Q: What does r2SCAN + spin-orbit coupling give for Sr5CaS6 (C2/m)?
A: The valence split off energy is 0.10 eV, the valence spin splitting is 0.00 meV, the valence spin splitting coefficient α is 0.00 eV Å, the conduction spin splitting is 0.00 meV and the conduction spin splitting coefficient α is 0.00 eV Å.

Task: estimate the r2SCAN meta-GGA result for RuMn2Se4 (C2/m, no. 12).
Answer: magnetisation 0.69 T and spin polarisation at Fermi level 91 %